Simulation summary

At the r2SCAN ΔSCF on r2SCAN+rVV10 geometries level, an N atom (in C6H19AlN3; bonded to H, 2 C and Al) of reacted Al(NMe2)3 (turned into C6H19AlN3 (with H from the slab, on O)) on (2×1)-reconstructed Si(100) surface with one Si–OH and one Si–H per dimer, all Si–OH on the same side of the row (adsorbate coverage of 0.85 per nm²) (remark: not checked against measurements; the surface is metastable, as it has a lower form; other products may be lower) shows a N 1s core-level shift vs. N bonded to 2 C and Al in gaseous tris(dimethylamido)aluminum of 2.38 eV, an initial-state part of the N 1s shift (relative to N bonded to 2 C and Al in gaseous Al(NMe2)3) of 3.03 eV and a final-state (screening) part of the N 1s shift (relative to N bonded to 2 C and Al in gaseous Al(NMe2)3) of -0.65 eV.
At the HSE06 ΔSCF on r2SCAN+rVV10 geometries level, an N atom (in C2H6N; bonded to 2 C, and to Al of the surface) of reacted W(NtBu)2(NMe2)2 (split into C10H24N3W (on Al and N) and C2H6N (on Al)) on bare AlN(10-10) surface (adsorbate coverage of 0.59 per nm²) (remark: not checked against measurements; other products may be lower) shows a core-level N 1s binding-energy shift relative to N bonded to 2 C and W in gaseous W(NtBu)2(NMe2)2 of -0.99 eV.
According to PBEsol ΔSCF on r2SCAN+rVV10 geometries, an N atom (in Cl3H5HfN3Ti; bonded to 2 H, Ti and Hf) of the adsorbed product of the step Hf-N-H* + TiCl4 → Hf-N-TiCl3* + HCl (earlier: HfCl4 binds at N-H and loses Cl as HCl, then NH3 replaces the grafted group's Cl with NH2, releasing HCl (three times)) on β-Si3N4(0001) with 6.0 NH2 and 6.0 NH per nm² (coverage 0.67 per nm²) (remark: not checked against measurements; the product may have lower forms) has an E_B(N 1s) − E_B(N 1s of N bonded to 3 H in gas-phase NH3) of -3.95 eV.
At the HSE06 ΔSCF on r2SCAN geometries level, substitutional niobium on the hafnium site paired with nitrogen at an interstitial site in monoclinic hafnium oxide (No. 14) (charge +2, atom: N with 2 O at 1.44 to 1.49 Å, 1 Nb at 2.07 Å and 1 Hf at 2.60 Å, part of the defect) (remark: such values missed their lab check) shows a N 1s core-level binding energy shift relative to substitutional N on the O site in charge state -1 of 6.42 eV.